First-principles data

1. Pd2AuSn2 (P3m1): DFT (PBEsol) energy of formation -0.42 eV/atom
2. Co$_3$Ge$_2$ (P$\bar{6}$m2, No. 187), (11$\bar{2}$0) facet, film thickness 3.9 Å: DFT (PBEsol) net moment 0.51 μB/atom
3. BiSbSeTe$_2$ (R3m, No. 160), two-dimensional structure, layer count 2: r²SCAN+D3(BJ) (remark: doubtful) ionization energy 4.94 eV
4. tetragonal ZrOS (P4/nmm), neutral Zr vacancy, 48-atom cell, from the pure elements: r2SCAN meta-GGA defect formation energy 11.11 eV
5. Li$_6$ZnCl$_8$ (Fm$\bar{3}$m, No. 225), neutral Cl vacancy (V$_{Cl}$) (6-fold site), calculated in a cell of 30 atoms: DFT (PBE) mean outward shift of the defect site's first shell of neighbours -0.011 Å, largest shift of a host atom 0.020 Å
6. MoReS4 (Pm), sheet, 1 layer: DFT (PBE) (remark: doubtful: the k-mesh, or the interpolation on it, may be too coarse) density of states within about 0.2 eV of the Fermi level 0.521 states/eV per atom
7. IrO2 (P42/mnm), Si substituting for Ir, 1 in 8: TPSS (remark: doubtful: it includes the strain energy of another functional's geometry) substitution energy -5.02 eV
8. ScCu$_2$GaO$_4$ (P$\bar{3}$m1, No. 164), neutral Ga-on-Sc antisite (Ga$_{Sc}$), 32-site supercell, all Δμ = 0 relative to the elemental phases: DFT (PBEsol) defect formation energy 4.31 eV
9. Na$_2$Te, (110) surface slab, thickness ~8 Å, Ag replacing the outermost Na atoms: HSE06@PBE electron affinity 4.83 eV
10. Ru2P (Pnma): PET-OMAD-S (machine-learned potential) energy of formation -0.46 eV/atom
11. Cd$_3$ZnS$_4$ (P$\bar{4}$3m, No. 215): PET-MAD-S 1.6+D3(BJ) (machine-learned potential) highest zone-centre vibration of the computed cell 313.7 cm⁻¹
12. CuSnO2 (P4mm), sheet, 2 layers: PBE+D3(BJ) (remark: doubtful: the k-mesh, or the interpolation on it, may be too coarse) work function 5.09 eV
13. WMo2S3Se3 (Cm): PBE+D3(BJ) hole mass (harmonic mean over directions) 0.769 m_e
14. Ca$_2$CuO$_2$Cl$_2$ (I4/mmm, No. 139), (100) facet, film thickness 9.6 Å: DFT (PBE) work function 4.47 eV
15. La$_3$Sc, (0001) surface slab, ca. 8 Å thick: AM05 density of states within about 0.2 eV of the Fermi level 1.952 states/eV per atom
16. GaAl$_3$N$_4$ (P3m1, No. 156), N-site C (C$_{N}$) (site 4 of 4), 25% C-doped, under +3% (0001) epitaxial strain: r²SCAN+D3(BJ) (remark: doubtful: the moment doesn't fit the electron count, so bands are partly filled on this k-mesh) net spin moment of the cell 0.802 μB, largest spin moment on one atom 0.388 μB
17. ZrTi$_3$Si$_8$ (Amm2, No. 38): MS2 density of states within about 0.4 eV of the Fermi level 0.277 states/eV per atom
18. SiO$_2$ (I4$_1$/amd, No. 141), (100) facet, film thickness 7.0 Å: r2SCAN meta-GGA mean distance to the nearest neighbour 1.692 Å, distance between the film's outermost nuclei 5.454 Å, shortest distance between two atoms 1.618 Å
19. MnAu$_4$ (I4/m, No. 87), (110) facet, film thickness 9.1 Å: DFT (PBEsol) density of states within about 0.2 eV of the Fermi level 0.368 states/eV per atom, spin polarisation near the Fermi level -24.12 %, largest spin moment on one atom 3.988 μB
20. Hf$_2$GeSiO$_8$ (I$\bar{4}$, No. 82): DFT (PBE) mean electron mass 1.26 m_e
21. TaN, (10$\bar{1}$0) surface slab, ca. 7 Å thick: revPBE density of states within about 0.2 eV of the Fermi level 0.369 states/eV per atom
22. Ta2MoCo9 (R-3m), (0001) surface, 18.4 Å film: DFT (PBE) density of states within about 0.2 eV of the Fermi level 1.143 states/eV per atom
23. TaTi$_3$Si$_4$ (Pmmm, No. 47), Ti-site Zr (Zr$_{Ti}$) (site 2 of 3), x_Zr = 16.7%: DFT (PBEsol) density of states within about 0.4 eV of the Fermi level 0.569 states/eV per atom
24. RuIr$_2$NiSi$_8$ (Pmmm, No. 47): PET-OMat-S (machine-learned potential) energy of formation -0.42 eV/atom